Calculated properties

We ran r²SCAN+rVV10 on RbYTe4 in P4/nbm (elements: metals) (remark: another defect is cheaper) and found that its lowest E$_{f}$ (antisite pair) is 3.06 eV.
When Ni$_{2}$Cu$_{3}$Zn$_{4}$Sn in R3m is calculated with HSE, the formation energy from the elements is -0.1 eV/atom.
We ran r²SCAN on Tl$_{2}$SiO$_{3}$ in P4/n and found that its formation energy from the elements is -1.9 eV/atom. As measured, Tl2SiO3 (phase not stated) has a formation enthalpy of -265 kcal/mol (298 K).
We ran HSE on Na13Nb4O17 in P-1 and found that its calculated smallest valence-to-conduction band separation at the same k-point is 2.91 eV.
We ran r²SCAN on a (100)-oriented K$_{2}$NiSnSe$_{4}$ surface in I4/mcm (spin polarisation off) and found that its surface energy per unit area is 0.2 J/m².
We ran HSE on Cs$_{4}$Ga$_{3}$BTe$_{8}$ in Cc and found that its calculated band gap is 1.9 eV.
We ran r²SCAN+U+rVV10 on Cu(NO3)2 in Fdd2 (remark: the magnetic order is undecided) and found that its net magnetization is 0.0 μB per atom.
We ran r²SCAN on ScTi$_{2}$VO$_{6}$ in R3 and found that its shear modulus is 89 GPa and its Young's modulus of elasticity is 233 GPa.